First-principles data

According to PBEsol ΔSCF on HSE06 geometries, a Si atom (bonded to 2 Si at 2.37 to 2.50 Å and 1 Ge at 2.42 Å; 2.0 Å from the defect's centre; 2.1 Å into the Si0.5Ge0.5 from the interface) at a Ge vacancy (charge -1; spin moment 1 μB; 3.5 Å into the Si0.5Ge0.5 from the interface) in a stack of pseudomorphic Si0.5Ge0.5/Si(001) (remark: atoms' shifts narrowly missed their lab check; one small model of the interface; includes a move of the unpaired electrons, which photoemission may not show; the frozen core made Si's shifts 12% too large in test molecules) has a screening part of ΔBE(Si 2p) vs. avg. BE inside defect-free Si0.5Ge0.5 of -0.35 eV.

According to PBEsol ΔSCF on HSE06 geometries, a Si atom (bonded to 3 Si at 2.37 to 2.43 Å; 3.6 Å from the defect's centre; 9.3 Å into the Si from the other interface) at a Si vacancy (charge -2; 9.3 Å into the Si from the interface) in a stack of (001)Si/Si3N4 structure (remark: atoms' shifts narrowly missed their lab check; one small model of the interface; the frozen core made Si's shifts 12% too large in test molecules) has a screening contribution to the Si 2p binding-energy shift with respect to the average inside the silicon without the defect of -0.21 eV.